With rev-vdW-DF2, we obtain for trigonal Al₄In₂N₅Sb [P3m1] (at 3 GPa) a density of states N(E) averaged over approximately EF ± 0.4 eV of 0.113 states/eV per atom.
Calculations on IrMn [P4/mmm] (-2.4% biaxial strain in the (001) plane) with GGA-PBEsol yield a density of states N(E) averaged over approximately EF ± 0.4 eV of 0.994 states/eV per atom, a maximum site-projected spin moment of 1.812 Bohr magnetons, a strain energy per atom of 21.82 meV atom⁻¹ and an average in-plane stress (tensile positive) of -11.99 GPa.
With optB88-vdW, we obtain for orthorhombic ordered Hf₀.₂₅Ti₀.₇₅Si₂ [Amm2] (under +6.75% shear between [100] and [010]) a density of states N(E) averaged over approximately EF ± 0.4 eV of 0.292 states/eV per atom.
With GGA-PBEsol, we obtain for RuV2WO10 [Pmn21] (+3% biaxial strain in the (001) plane) (remark: doubtful: the average over energy may be far from the value at the Fermi level itself, and can even change the other way) a density of states N(E) averaged over approximately EF ± 0.4 eV of 0.276 states/eV per atom.
With r²SCAN, we obtain for orthorhombic Sn₂Nb [Fddd] a density of states N(E) averaged over approximately EF ± 0.4 eV of 0.493 states/eV per atom.
With GGA-PBEsol, we obtain for CoNiCuAl3 [Cmcm] a density of states N(E) averaged over approximately EF ± 0.4 eV of 0.488 states/eV per atom.
With r2SCAN+rVV10, we obtain for rhombohedral Sn₃Si₄C₃Ge₄ [R3m] (at 2 GPa) a density of states N(E) averaged over approximately EF ± 0.4 eV of 0.260 states/eV per atom.
With GGA-PBEsol, we obtain for tetragonal ZnSnO₂ [P4mm] (at 1 GPa) a density of states N(E) averaged over approximately EF ± 0.4 eV of 0.132 states/eV per atom.